Task: estimate the r²SCAN+D3(BJ)-ATM result for the (010) face of C5Hf6O (No. 12) (t_film = 4.9 Å).
Answer: work function 3.85 eV

Q: What does DFT-HSE06 give for a C-for-O substitution (site 1 of 5) in triclinic CaGe2O5 (1 out of 20)?
A: The calculated widest gap near the Fermi level is 3.077 eV, the calculated gap between filled and empty levels is 3.077 eV, the net spin moment of the cell is 2 μB and the largest spin moment on one atom is 1.130 μB.

Task: estimate the DFT-PBEsol result for a (100) film of Al3Mn (≈9-Å-thick layer).
Answer: work function 4.07 eV

Task: estimate the HSE12s result for the (100) face of GaNi2Ti2 (No. 127) (t_film = 10.0 Å).
Answer: work function 3.77 eV

Q: What does DFT-HSE06 give for a neutral As interstitial in AsCl2Hg2 (No. 12) (40-atom supercell)?
A: The calculated widest gap near the Fermi level is 1.429 eV and the calculated gap between filled and empty levels is 0.000 eV.

Q: What does vdW-DF3-opt1 give for AlGe3La2Pt4 (No. 115)?
A: The density of states within about 0.4 eV of the Fermi level is 0.557 states/eV per atom.

Q: What does OFR2 give for a neutral Cu vacancy defect in Co4CuTi (No. 216) (vs. pure elements, 24 atoms/cell) (remark: doubtful: it includes the strain energy of another functional's geometry)?
A: The formation energy is 1.91 eV.

Task: estimate the DFT (LDA) result for the (110) face of L21 AlMnRh2 (t_film = 6.3 Å).
Answer: calculated band gap 0.00 eV

Task: estimate the DFT-HSE06 result for a neutral Ba vacancy defect in AgBaInP2 (No. 12) (30-atom supercell).
Answer: calculated widest gap near the Fermi level 0.548 eV and calculated gap between filled and empty levels 0.000 eV

Task: estimate the DFT-HSE06 result for a sheet of Bi2PbPo4 (No. 166) (number of layers: 2).
Answer: electron effective mass 0.06 m_e

Task: estimate the DFT-HSE06 result for a (101) film of Pd4Si (≈9-Å-thick layer).
Answer: density of states within about 0.2 eV of the Fermi level 0.291 states/eV per atom

Task: estimate the DFT-HSE06 result for the (001) face of Al6CoGa2 (No. 71) (t_film = 12.5 Å) (remark: doubtful: it includes the strain energy of another functional's geometry).
Answer: surface energy 0.96 J/m2

Q: What does PET-OMAD-S+D3(BJ) (machine-learned potential) give for Al4As4InP (No. 8)?
A: The volume is 22.6 Å³/atom.

Q: What does DFT-PBEsol give for a neutral Au vacancy defect in AuIN2Sr4 (No. 166) (32-atom supercell) (remark: doubtful: the moment doesn't fit the electron count, so bands are partly filled on this k-mesh)?
A: The net spin moment of the cell is 0.859 μB and the largest spin moment on one atom is 0.035 μB.

Q: What does PET-OMat-S (machine-learned potential) give for Y substituting for Lu in M'-LuTaO4 (P2/c) (1 in 4)?
A: The substitution energy is 0.19 eV.

Task: estimate the DFT-HSE06 result for Mo3Ta (No. 12) (remark: doubtful: it includes the strain energy of another functional's geometry).
Answer: formation energy -0.14 eV/atom

Q: What does DFT-r2SCAN give for the (010) face of GeMg2N4Si (No. 31) (t_film = 11.4 Å)?
A: The surface energy is 1.54 J/m2.

Q: What does DFT-HSE06 give for Al5LaY4 (No. 123)?
A: The density of states within about 0.4 eV of the Fermi level is 0.338 states/eV per atom.

Task: estimate the DFT (LDA) result for AlGaIn2Se4 (No. 1) (remark: doubtful: it includes the strain energy of another functional's geometry).
Answer: energy of mixing from InAlSe2 and InGaSe2 in the P-1 structure 1.130 meV/atom

Q: What does DFT (LDA) give for a neutral Sb vacancy defect (site 3 of 4) in AlAs2Ga5Sb4 (No. 6) (vs. pure elements, 24 atoms/cell) (remark: doubtful: it includes the strain energy of another functional's geometry)?
A: The formation energy is 2.92 eV.

Q: What does r²SCAN+SOC give for the (001) face of Au3CuIn (No. 14) (t_film = 16.6 Å) (remark: doubtful: it includes the strain energy of another functional's geometry)?
A: The surface energy is 0.96 J/m2.

Task: estimate the DFT-HSE06 result for the (110) face of MoTa (No. 139) (t_film = 4.8 Å).
Answer: work function 3.56 eV

Task: estimate the DFT-PBEsol result for the (001) face of CsI3Yb (No. 62) (t_film = 8.3 Å).
Answer: ionization potential 3.24 eV

Task: estimate the r²SCAN+D3(BJ) result for MgAuSb (F-43m).
Answer: formation energy -0.48 eV/atom